Calculated properties

| formula | symmetry | functional | remark | result |
|---|---|---|---|---|
| RbAuI2Br2 | P21/c | r2SCAN+rVV10 | - | hole effective mass in the heaviest direction 20.15 m₀; splitting between the top two valence bands at the VBM 0.20 eV; minimum energy separation to the next conduction band for states near the CBM 0.00 eV; minimum splitting between the top two valence bands near the VBM 0.00 eV; heavier-carrier mean m* 2.58 m₀ |
| Ba2 Hf1 O6 Sn1 | Fm-3m, #225 | DFT (r2SCAN) | - | hole effective mass in the heaviest direction 2.02 m₀; splitting between the top two valence bands at the VBM 0.00 eV; minimum energy separation to the next conduction band for states near the CBM 0.53 eV; minimum splitting between the top two valence bands near the VBM 0.00 eV |
| Bi1 I1 Te1 | P3m1, #156 | r2SCAN+rVV10 | - | hole effective mass in the heaviest direction 0.89 m₀; splitting between the top two valence bands at the VBM 0.76 eV; minimum energy separation to the next conduction band for states near the CBM 0.48 eV; minimum splitting between the top two valence bands near the VBM 0.65 eV; maximum electron or hole effective mass over all directions 0.96 m₀; heavier of the conduction- and valence-band DOS masses 2.15 m₀ |
| Cs1 Te2 Y1 | P3m1, #156 | r2SCAN+rVV10 | or more | hole effective mass in the heaviest direction 50 m₀ |